Calculated properties

Within r²SCAN+D3(BJ), the neutral F interstitial (F(i)) in NaO in Cmce, #64 (simulation box of 32 atoms) is found to have a total spin magnetic moment of the cell of 1 μ_B and a largest single-site spin moment (m_max) of 0.119 μ_B.

Within r²SCAN+D3(BJ)-ATM, a neutral H monovacancy (V(H)) in Sr2AlO3H in I4mm, #107 (simulation box of 35 atoms) is found to have a total spin magnetic moment of the cell of 1 μ_B and a largest single-site spin moment (m_max) of 0.040 μ_B.

As substituting for Se (As(Se)) (site 5 of 6) in ordered Cd0.5Zn0.5Se0.75Te0.25 in Pm, #6 (sublattice concentration 1/12) was studied in PBEsol (remark: doubtful), where its total spin magnetic moment of the cell equals 0.333 μ_B and its largest single-site spin moment (m_max) equals 0.093 μ_B.

Al substituting for Si (Al(Si)) in CuGaSiO4 in I2_12_12_1, #24 (sublattice concentration 1/4) was studied in PBEsol, where its total spin magnetic moment of the cell equals 1 μ_B and its largest single-site spin moment (m_max) equals 0.227 μ_B.

Within PBEsol+D3, S substituting for Br (S(Br)) (2-fold site) in CsBr3 in R-3m, #166 (sublattice concentration 1/24) is found to have a total spin magnetic moment of the cell of 1 μ_B and a largest single-site spin moment (m_max) of 0.664 μ_B.

Within r²SCAN+D3(BJ), a neutral As monovacancy (V(As)) (site 3 of 5) in ordered GaP0.375As0.625 in R3m, #160 (simulation box of 48 atoms) (remark: doubtful: the moment doesn't fit the electron count, so bands are partly filled on this k-mesh) is found to have a total spin magnetic moment of the cell of 0.625 μ_B and a largest single-site spin moment (m_max) of 0.062 μ_B.

Within HLE17, Hg substituting for Au in AuAgF6 in R-3 (1 in 4) (remark: doubtful: the moment doesn't fit the electron count, so bands are partly filled on this k-mesh) is found to have a total spin magnetic moment of the cell of 2.482 μ_B and a largest single-site spin moment (m_max) of 0.328 μ_B.

A neutral P monovacancy (V(P)) (site 1 of 3) in Al4B3P3As4 in R3m, #160 (simulation box of 56 atoms) was studied in r²SCAN (remark: doubtful), where its total spin magnetic moment of the cell equals 1 μ_B.